Simulation summary

| formula | space group | system | method | remark | result |
|---|---|---|---|---|---|
| HfMoN2 | P-6m2, No. 187 | - | r2SCAN+SOC | - | density of states within about 0.4 eV of the Fermi level 0.242 states/eV per atom |
| NbWS2Te2 | P-6m2, No. 187 | neutral tellurium interstitial, simulation box of 24 atoms | r2SCAN+rVV10 | - | density of states within about 0.4 eV of the Fermi level 0.391 states/eV per atom |
| Ni2Ge | Pnma | - | LDA | - | density of states within about 0.4 eV of the Fermi level 0.464 states/eV per atom |
| L12 CoNi3 | Pm-3m, No. 221 | neutral hydrogen in an interstitial position, simulation box of 32 atoms | PBEsol | - | density of states within about 0.4 eV of the Fermi level 1.354 states/eV per atom; spin polarisation near the Fermi level -71.94 %; net spin moment of the cell 28.12 μB; largest spin moment on one atom 1.677 μB |
| Pt8GeSi3 | C2/m, No. 12 | neutral germanium-on-silicon antisite (site 2 of 2), simulation box of 24 atoms | PBEsol | - | density of states within about 0.4 eV of the Fermi level 0.260 states/eV per atom |
| KCuBi2O6 | R32 | - | PBEsol | doubtful | density of states within about 0.4 eV of the Fermi level 0.446 states/eV per atom |
| TiNbSi4 | Amm2, No. 38 | - | PBE | - | density of states within about 0.4 eV of the Fermi level 0.405 states/eV per atom |
| VCrAs2 | Pmc2_1, No. 26 | - | rev-vdW-DF2 | - | density of states within about 0.4 eV of the Fermi level 0.847 states/eV per atom |
| HfW2MoN4 | Pm, No. 6 | - | rVV10 | - | density of states within about 0.4 eV of the Fermi level 0.402 states/eV per atom |
| cubic Laves phase TiCo2 | - | zirconium atom occupying a titanium lattice site, with 25% zirconium | LDA | - | density of states within about 0.4 eV of the Fermi level 1.389 states/eV per atom |
| Hf3TiN4 | Pm-3m, No. 221 | neutral titanium-on-hafnium antisite, simulation box of 32 atoms | PBEsol | - | density of states within about 0.4 eV of the Fermi level 0.361 states/eV per atom |
| CoNiSi4 | P4/mmm, No. 123 | - | PBE+rVV10L | - | density of states within about 0.4 eV of the Fermi level 0.191 states/eV per atom |
| WMo2TaN4 | P-6m2 | - | r2SCAN | - | density of states within about 0.4 eV of the Fermi level 0.323 states/eV per atom |
| NbSe2 | - | bismuth atom occupying a niobium lattice site in a sheet, with 8.33% bismuth | PBE | - | density of states within about 0.4 eV of the Fermi level 0.586 states/eV per atom |
| Cr3Si-type Nb3Al | - | zirconium atom occupying a niobium lattice site, with 16.7% zirconium | PBEsol | doubtful: the average over energy may be far from the value at the Fermi level itself, and can even change the other way | density of states within about 0.4 eV of the Fermi level 1.276 states/eV per atom |
| TiVFe2 | P4/mmm, No. 123 | scandium atom occupying a titanium lattice site, 25% Sc-doped, under +1% (001) epitaxial strain | AM05 | doubtful | density of states within about 0.4 eV of the Fermi level 0.872 states/eV per atom; spin polarisation near the Fermi level 27.87 % |